Simulation summary

crystal	space group	system	functional	calculated Eg [eV]
TaMoN	P4/nmm	(101) surface, 5.7 Å film	PBEsol	0.00
TaPt2	Cmcm, #63	-	PBEsol	0.00
Na6AsPS8	Pm	-	AM05	2.00
Ta7W	P-4m2, #115	-	HSE06	0.00